Simulation summary

Formula & Symmetry & Case & Functional & Result \\
\hline
In$_2$Ga$_2$PAs$_3$ & P$\bar{4}$m2 & neutral V$_\text{In}$, supercell size: 32 atoms, reference: pure elements & PBEsol & formation energy 3.28 eV \\
CoPtNi$_2$ & P4/mmm & neutral V$_\text{Ni}$, supercell size: 32 atoms, reference: pure elements & r2SCAN & formation energy 1.39 eV \\
Ag2Zn2TeO6 & C2/m & (010) surface, 9.2 Å film & HSE06 & ionization potential 5.93 eV \\
TbIr2B2 & Fddd & - & PBEsol & volume 14.4 Å³ per atom \\
Ga$_2$S$_2$Se & C2/m & - & r²SCAN+D3(BJ) & density of states within about 0.4 eV of the Fermi level 0.177 states/eV per atom \\
ordered Zn$_{0.5}$Cd$_{0.5}$N$_6$ & P1 & - & PBEsol+D3(BJ) & computed band gap 2.86 eV \\
Be$_2$CuGaS$_4$ & I$\bar{4}$2m & - & PBEsol & computed widest gap near the Fermi level 2.117 eV; computed gap between filled and empty levels 2.117 eV \\
HfZrSbAs & P$\bar{3}$m1 & Zn$_\text{As}$ (next to 6 Zr), sublattice concentration 1/8 & r²SCAN+SOC & density of states within about 0.4 eV of the Fermi level 0.395 states/eV per atom \\